DFT results

Task: estimate the r2SCAN meta-GGA result for Sc2InGa in Pmma.
Answer: net moment 0.00 μB per atom

Task: estimate the r2SCAN+U result for manganese titanium oxide (Mn<sub>2</sub>TiO<sub>6</sub>) in P-31m, trigonal.
Answer: net moment 0.00 μB per atom

Q: What does r2SCAN+U give for Bi2NiHfO6 in P21/c?
A: The net moment is 0.00 μB per atom.

Q: What does r2SCAN meta-GGA give for sodium copper tin fluoride (NaCu<sub>2</sub>SnF<sub>8</sub>) in Cmmm, orthorhombic?
A: The net moment is 0.08 μB per atom.

Q: What does r2SCAN+rVV10 give for Ba2MnScS5 in Cmc21?
A: The net moment is 0.00 μB per atom.

Task: estimate the r2SCAN meta-GGA result for calcium cobalt carbide (Ca<sub>3</sub>CoC<sub>4</sub>) in C2/m, monoclinic.
Answer: net moment 0.00 μB per atom

Q: What does r2SCAN meta-GGA give for calcium bismuth osmium oxide (CaBiOsO<sub>6</sub>) in P-31c, trigonal?
A: The net moment is 0.11 μB per atom.

Task: estimate the r2SCAN meta-GGA result for Cr2Ni5Rh2 in P-1.
Answer: net moment 0.33 μB per atom

Q: What does r2SCAN meta-GGA give for radium magnesium ruthenium oxide (Ra<sub>2</sub>MgRuO<sub>6</sub>) in Fm-3m, cubic?
A: The net moment is 0.00 μB per atom.

Measurements on Fe0.2Co0.8 (alloy) find a saturation moment per atom of 1.95 μB.
Q: What does r2SCAN meta-GGA give for the Fe-Co compound FeCo<sub>4</sub> in I4/mmm, tetragonal?
A: The net moment is 2.11 μB per atom.

Task: estimate the r2SCAN meta-GGA result for Ce4PuN5 in I4/mmm.
Answer: net moment 0.76 μB per atom

Q: What does r2SCAN+rVV10 give for AgMn<sub>2</sub>GeTe<sub>4</sub> in I-42m, tetragonal?
A: The net moment is 1.13 μB per atom.

Q: What does r2SCAN+U give for manganese tantalum niobium oxide (MnTaNbO<sub>6</sub>) in P2<sub>1</sub>2<sub>1</sub>2, orthorhombic?
A: The net moment is 0.00 μB per atom.

Q: What does r2SCAN+rVV10 give for lanthanum yttrium antimonide (La<sub>3</sub>YSb<sub>2</sub>) in Ibam, orthorhombic?
A: The net moment is 0.23 μB per atom.

Q: What does r2SCAN meta-GGA give for cerium platinum gallium silicide (CePt<sub>2</sub>GaSi) in P4/nmm, tetragonal?
A: The net moment is 0.00 μB per atom.

Task: estimate the r2SCAN meta-GGA result for Ni3CoSe4 in P-43m.
Answer: net moment 0.19 μB per atom

Q: What does r2SCAN meta-GGA give for strontium rhodium oxide (Sr<sub>3</sub>RhO<sub>6</sub>) in C2/m, monoclinic?
A: The net moment is 0.00 μB per atom.

Task: estimate the r2SCAN meta-GGA result for the Ti-Pt-Ga compound Ti<sub>2</sub>Pt<sub>3</sub>Ga in P2/m, monoclinic.
Answer: net moment 0.00 μB per atom

Q: What does r2SCAN+U give for bismuth iron niobium oxide (Bi<sub>6</sub>FeNb<sub>3</sub>O<sub>18</sub>) in P1, triclinic?
A: The net moment is 0.00 μB per atom.

Task: estimate the r2SCAN+U+rVV10 result for potassium cadmium cobalt chloride (KCdCoCl<sub>5</sub>) in C2/c, monoclinic.
Answer: net moment 0.00 μB per atom

Task: estimate the r2SCAN+rVV10 result for uranium hafnium selenide (UHf<sub>3</sub>Se<sub>8</sub>) in C2/m, monoclinic.
Answer: net moment 0.00 μB per atom

Q: What does r2SCAN+rVV10 give for Tl2US2F2 in C2/m?
A: The net moment is 0.29 μB per atom.

Task: estimate the r2SCAN+U result for sodium cobalt fluoride (Na<sub>5</sub>Co<sub>3</sub>F<sub>12</sub>) in P-62m, hexagonal.
Answer: net moment 0.50 μB per atom

Task: estimate the r2SCAN+U result for Cs3Rb2PuO6 in C2/m.
Answer: net moment 0.08 μB per atom